DFT (r2SCAN) run on silicon at the coincidence-lattice interface of rhodium (111) with the oxygen-terminated (0001) face of α-quartz SiO2, site of lowest segregation energy, one solute atom per 0.81 nm², near-coincidence match of 13:4 surface cells, in-plane rotation 13.9°, misfit accommodated by straining SiO2 -1.5% and -1.5% (remark: an idealized interface, with no sites tried inside the SiO2; a lower, rearranged form isn't counted) finished: shortest Si-O distance from the solute = 1.62 Å, Bader charge of the Si solute = 2.52 e, Voronoi volume of the Si solute = 10.6 Å³